Experimentally, CaCl2 (CaCl2 type, Pnnm) has a formation enthalpy of -796 kJ/mol. CaCl2 (P42/mnm) was studied in PET-OMAD-S (machine-learned potential), where its E$_{form}$ equals -2.45 eV per atom.
CdSn$_5$O$_6$ (Pm, No. 6) was studied in MACE-MPA-0 (machine-learned potential) (remark: doubtful: it includes the strain energy of another functional's geometry), where its E$_{form}$ equals -1.31 eV per atom.
Zn$_2$HgS$_3$ (P1, No. 1) was studied in r2SCAN+D3(BJ), where its E$_{form}$ equals -0.63 eV per atom.
Within MACE-MPA-0 (machine-learned potential), NbW3Pt2Al6 (R3m) is found to have an E$_{form}$ of -0.35 eV per atom.
LaRhPdSi$_2$ (I$\bar{4}$m2, No. 119) was studied in HSE06 (remark: doubtful: it includes the strain energy of another functional's geometry), where its E$_{form}$ equals -1.10 eV per atom.
Within N12, Li14MnCuO9 (P3) (remark: doubtful: it includes the strain energy of another functional's geometry) is found to have an E$_{form}$ of -1.58 eV per atom.
Ag$_2$Cu (P4/nmm, No. 129) was studied in r²SCAN, where its E$_{form}$ equals 0.05 eV per atom.
AgAuPdSn (P3m1) was studied in SevenNet-0 (machine-learned potential), where its E$_{form}$ equals -0.08 eV per atom.
Within HSE06, Ta$_2$MoWSi$_2$C$_6$ (Cm, No. 8) is found to have an E$_{form}$ of 0.22 eV per atom.
Within r²SCAN, SrS3 (Aea2) is found to have an E$_{form}$ of -1.22 eV per atom.
Within AM05, SrCa$_4$Au$_2$ (P2$_1$/m, No. 11) (remark: doubtful: it includes the strain energy of another functional's geometry) is found to have an E$_{form}$ of -0.44 eV per atom.
Sr2CaNi9 (R3m) was studied in SevenNet-l3i5 (machine-learned potential), where its E$_{form}$ equals -0.09 eV per atom.
CoAgCu (C2/m, No. 12) was studied in HSE06 (remark: doubtful: it includes the strain energy of another functional's geometry), where its E$_{form}$ equals 0.13 eV per atom.
Within MACE-MPA-0 (machine-learned potential), NbFeP (Pnma, No. 62) is found to have an E$_{form}$ of -0.89 eV per atom.
Ru2AuAl3 (P4/mmm) was studied in SevenNet-0 (machine-learned potential), where its E$_{form}$ equals -0.66 eV per atom.
SrPdIn (Pnma, No. 62) was studied in r²SCAN, where its E$_{form}$ equals -0.73 eV per atom.